{"compound": "Ag2TlCsSe2", "space_group": "P-3m1", "method": "r²SCAN+rVV10", "energy of formation [eV/atom]": -0.56}